| Crystal | System | Method | Remark | Isotropic part of the hydrogen-1 hyperfine tensor averaged over 11 sites [MHz] | Lowest ¹H A<sub>iso</sub> among 11 sites [MHz] | ¹H isotropic hyperfine parameter (upper end of the range over 11 sites) [MHz] | 1σ scatter of the ¹H Fermi contact coupling over 11 sites [MHz] |
|---|---|---|---|---|---|---|---|
| InGaZnO<sub>4</sub> (amorphous, quench rate = 270 K/ps) | H that isn't a hydroxyl's at an O vacancy holding one H (charge 0; with one electron trapped on metals) | LAK on r2SCAN geometries | not checked against measurements; a learned potential made the glass; such forms are almost never the stable ones; some sites may ionize in a larger cell; some sites aren't minima in HSE06 | 29 | 5 | 125 | 35 |